compound  case  method  remark  shortest Hf–N distance between the molecule and an inhibitor (Hf in the molecule, N in the inhibitor) [Å]  Δz of the precursor's Hf from the undisturbed layer's top heavy atom, positive above it [Å]  net Bader charge on the adsorbed molecule [e]
a-SiO2 slab with 4.1 surface OH per nm²  HfCl4 adsorbed on a full inhibitor layer of 1,2,4-triazole (bound by triazole + OH* → C2H2N3* + H2O; 3.4 per nm²), 1.45 nm² supercell  r2SCAN+rVV10  one patch of a glass that a learned potential made; the slab has a lower form  2.40  0.6  -0.09
a-Si3N4 surface bearing 4.3 NH2 groups and 4.3 NH groups per nm²  HfCl4 adsorbed on a full inhibitor layer of 1,2,4-triazole (bound by triazole + NH2* → C2H2N3* + NH3; 3.4 per nm²), less one molecule per cell,, 1.16 nm² supercell  r2SCAN+rVV10  one patch of a glass that a learned potential made; the slab has a lower form  2.36  0.4  -0.11